Computed values

According to r2SCAN+U, Sr6ZrTi3Tc2O18 [P2_1/c, monoclinic] has a formation enthalpy of -3.17 eV/atom. According to r²SCAN, Ga2GeO5 [Cmcm, orthorhombic] has a formation enthalpy of -1.93 eV/atom. According to r²SCAN, BaSiBi2 [P-1] has a formation enthalpy of -0.50 eV/atom. At the r²SCAN level, antiperovskite tetrairon nitride shows a formation enthalpy of -0.06 eV/atom. As measured, Fe4N (Pm-3m) has a formation enthalpy of -2.6 kcal/mol (γ' face-centred cubic).